{"formula": "beta-Y5Mg24", "case": "H at an interstitial site", "xc": "DFT-r2SCAN", "change in total cell magnetisation on addition of one hydrogen atom [μ_B]": -0.18}
{"formula": "Mg4Ti3O10", "sg": "P-1", "xc": "DFT-HSE06", "volume per atom [Å³/atom]": 11}